| Crystal | Symmetry | Case | Functional | Surface energy γ [J m⁻²] |
|---|---|---|---|---|
| Re₃C(112̄6) slab | R3̄c | - | DFT (r2SCAN) | 2.8 |
| YSc4O | Cmcm | (100) surface | r2SCAN+rVV10 | 1.2 |
| GaMgLi₂(210) slab | P4̄3m | - | DFT (r2SCAN) | 0.9 |
| RuTa2O6 | P42/mnm | (110) surface | DFT (r2SCAN) | 1.4 |